Computed values

compound  space group  system  functional  remark  phonon-limited resistivity at 300 K [μΩ cm]  measured
hexagonal Ti6LiAs2  P-62m  -  r2SCAN  -  109.4  -
tetragonal TiAg5  P4/mmm  -  r2SCAN  doubtful: a missing or small moment may come from starting with too little spin, or none  22.8  -
hexagonal Pd2Ge  -  -  PBEsol  -  16.5  -
RhIr  P-3m1  -  r2SCAN  -  10.2  -
HfZrMoN3  P-6m2  -  r2SCAN  doubtful  184.0  -
Lu  P63/mmc  +3% biaxial strain in the (11-20) plane, other dimensions held  PBEsol  -  44.2  unstrained Lu (P63/mmc): resistivity = 59 μΩ cm (298 K)
hexagonal TiRhGe  P63/mmc  -  PBEsol  -  20.8  -
W2Ag2CuAl3  P4mm  -  r2SCAN  -  54.0  -
cubic LiMgCuSn  F-43m  in the LiMgPtSn lattice  PBEsol  -  13.8  -
cubic CaYAgGa  F-43m  -  r2SCAN  -  32.0  -
hexagonal Ni2Al  P-62m  -  PBEsol  -  8.3  -
orthorhombic RuPt  Pmma  in the RuRh lattice  PBEsol  -  13.6  -